crystal	symmetry	case	theory	remark	highest-frequency Γ mode without LO–TO splitting [cm-1]
Ga2Y	P6/mmm	-1.5% [0001] uniaxial strain	DFT-LDA	without LO-TO splitting	282